Computed values

| Formula | Symmetry | Theory | Onset of direct absorption at 1 per μm [eV] | Calculated onset above band gap [eV] | Onset of direct absorption at 10 per μm [eV] | Direct absorption at 589 nm [per μm] | Efficiency of an ideal solar cell 0.5 μm thick by direct absorption [%] |
|---|---|---|---|---|---|---|---|
| rhombohedral Ce$_4$O$_{10}$Zr | R-3m | r2SCAN shifted to the HSE06 gap | 3.48 | 0.16 | 3.81 | 0.00 | 1.3 |
| orthorhombic KLiO$_4$Y$_2$ | Cmcm | r2SCAN shifted to the HSE06 gap | 5.72 | 0.54 | 6.11 | 0.00 | 0.0 |
| trigonal Ba$_2$Co$_2$F$_{11}$Y | P3$_2$ | r2SCAN+U shifted to the HSE06 gap | 6.20 | 1.16 | 8.42 | 0.00 | 0.0 |
| monoclinic AgBr$_4$La | C2/m | r2SCAN+rVV10 shifted to the HSE06 gap | 3.92 | 0.48 | 4.40 | 0.00 | 0.1 |
| monoclinic C$_8$H$_{20}$AuClN$_4$O$_2$ | C2/c | r2SCAN+rVV10 shifted to the HSE06 gap | 4.89 | 0.05 | 4.98 | 0.00 | 0.0 |
| Rb2U3O8(IO3)4 | P-1 | r2SCAN shifted to the HSE06 gap | 4.10 | 0.04 | 4.67 | 0.00 | 0.0 |
| cotunnite-type PbBr2 | Pnma | r2SCAN shifted to the HSE06 gap + spin-orbit coupling | 3.48 | 0.09 | 3.57 | 0.00 | 1.3 |
| tetragonal CuO$_7$Ra$_2$Si$_2$ | P-42$_1$m | r2SCAN shifted to the HSE06 gap | 3.88 | 0.01 | 3.89 | 0.00 | 0.1 |
| triclinic Ca$_2$O$_8$Sb$_2$ | P-1 | r2SCAN shifted to the HSE06 gap | 4.77 | 0.23 | 5.85 | 0.00 | 0.0 |
| monoclinic F$_7$K$_3$Te | Cm | r2SCAN shifted to the HSE06 gap | 5.90 | 0.14 | 5.93 | 0.00 | 0.0 |
| hexagonal O$_4$SSr | P6$_4$22 | r2SCAN shifted to the HSE06 gap | 8.42 | 1.13 | 9.21 | 0.00 | 0.0 |
| hexagonal Al$_3$Ge$_2$KO$_9$ | P6$_3$/mmc | r2SCAN shifted to the HSE06 gap | 6.08 | 0.29 | 6.42 | 0.00 | 0.0 |
| CaSn3Cl8 | R-3m | r2SCAN+rVV10 shifted to the HSE06 gap | 3.83 | 0.45 | 4.15 | 0.00 | 0.2 |
| orthorhombic H$_9$InN$_2$O$_8$P$_2$ | Fdd2 | r2SCAN shifted to the HSE06 gap | 6.62 | 0.64 | 7.55 | 0.00 | 0.0 |
| monoclinic Br$_4$KNiRb | P2$_1$/m | r2SCAN+U+rVV10 shifted to the HSE06 gap | 3.49 | 0.06 | 3.90 | 0.00 | 1.3 |
| monoclinic Al$_2$Cl$_8$Mn | C2/c | r2SCAN+U+rVV10 shifted to the HSE06 gap | 5.80 | 0.16 | 6.81 | 0.00 | 0.0 |